PBE predicts that NbW (Cmmm) has a heat of formation of -0.05 eV atom⁻¹.

PBE predicts that Ta2NbN3 (Imm2) (Imm2 ordering, 42% unlike pairs) has a heat of formation of -1.27 eV atom⁻¹.

PBEsol predicts that ordered Pd2Ge0.5Si0.5 (P-6m2) has a heat of formation of -0.50 eV atom⁻¹.

r2SCAN+SOC gives Au2PbP2 (Cmcm) (remark: doubtful: it includes the strain energy of another functional's geometry) a heat of formation of -0.18 eV atom⁻¹.

PBEsol gives CaZn3O4 (Amm2) (remark: doubtful: it relaxed to a cell whose proportions differ from the given one's by over 8%) a heat of formation of -1.78 eV atom⁻¹.

PBEsol predicts that Ag2GeS3 (Cc) has a heat of formation of -0.23 eV atom⁻¹. Experiment gives Ag2GeS3 (Cmc21) a formation enthalpy of -198 kJ/mol (298 K, EMF).

PBE gives SrHfSe3 (Pm-3m) a heat of formation of -1.46 eV atom⁻¹.

PBE gives a sheet of CdInAlSe4 a heat of formation of -0.61 eV atom⁻¹.

MS2 gives Cs3YBr6 (Fm-3m) (remark: doubtful: it includes the strain energy of another functional's geometry) a heat of formation of -2.02 eV atom⁻¹.

PET-MAD-S 1.6 (machine-learned potential) predicts that TiMo2TaTe8 (Pmm2) (remark: doubtful: it includes the strain energy of another functional's geometry) has a heat of formation of -0.44 eV atom⁻¹.

r2SCAN predicts that YAlO3 (R-3c) (remark: doubtful: it includes the strain energy of another functional's geometry) has a heat of formation of -3.60 eV atom⁻¹. As measured, YAlO3 (perovskite, Pnma) has a formation enthalpy of -1813.4 kJ/mol (298 K).

LDA predicts that ordered In0.5Al0.5N (R-3m) has a heat of formation of -0.69 eV atom⁻¹.